At the DFT-r2SCAN level, Zn2Ir3MgY3 in Amm2 shows a per-atom electron population of the occupied Y(4d) states of 2.2, an EF-referenced center of mass of the occupied Y 4d partial DOS of -2.77 eV, a per-atom electron population of the occupied Ir(5d) states of 8.4, an EF-referenced center of mass of the occupied Ir 5d partial DOS of -2.45 eV, a per-atom electron population of the occupied Zn(3d) states of 10 and an EF-referenced center of mass of the occupied Zn 3d partial DOS of -7.22 eV. At the r2SCAN+rVV10 shifted to the HSE06 gap level, BaSeCl in Immm shows a calculated absorption threshold measured from the band-gap energy of 2.27 eV, a photon energy at which the direct absorption coefficient reaches 10 μm⁻¹ of 4.59 eV, a direct contribution to the absorption coefficient at 589 nm of 0.00 per μm and an ideal solar cell efficiency η (thickness L = 0.5 μm, direct absorption) of 0.5 %. According to r2SCAN+U, Pu2HCl3 in C2/m has a per-atom electron population of the occupied Cl(3p) states of 5.3 and an EF-referenced center of mass of the occupied Cl 3p partial DOS of -5.73 eV. At the DFT-r2SCAN level, Li2IrF6 (lithium hexafluoroiridate(IV)) in P42/mnm shows a m*_DOS (electrons) of 17 m0, a conduction band effective density of states Nc at 300 K of 1.8e+21 per cm³, a splitting between the lowest CB and the next like-spin CB of 0.00 eV, an energy separation to the opposite-spin conduction band minimum of 2.67 eV, a hole effective mass mh* of 8.3 m0 and a m*_DOS,h of 7.9 m0. According to DFT-r2SCAN, Pt3Pd2Y in P6/mmm has a principal component of the electric field gradient at the yttrium site of 7.78 ×10²¹ V/m², a η of the EFG at Y of 0.00, a principal component of the electric field gradient at the palladium site of -5.53 ×10²¹ V/m², a η of the EFG at Pd of 0.00, a size of the Pd NMR quadrupolar coupling CQ of 88.3 MHz and a highest ν_NQR(Pd) of 26.5 MHz. At the r2SCAN+rVV10 level, TaAuTe5 in Cmcm shows a spectral width of the indefinite-permittivity range of 0.32 eV and a mean ε2 over 800–2500 nm (interband only, no Drude term) of 19. According to DFT-HSE06, Y2WO3(SeO3)3 in P-1 has a calculated band gap of 4.8 eV. According to DFT-r2SCAN, ZrSiP2 in Pm has a wavelength of the reflectance dip of 620 nm and a reflectivity at the dip wavelength of 45 %.